r²SCAN run on UFeIr2 [P4/mmm, #123], (111) surface plane finished: work function = 3.8 eV
r²SCAN run on Y5Si4 [P21/c, #14], (20-1) surface plane finished: work function = 3.3 eV
r²SCAN run on TiNb2C3 [C2/m, #12], (131) surface plane finished: work function = 3.6 eV
r²SCAN run on BiPdS [P213, #198], (201) surface plane finished: work function = 4.6 eV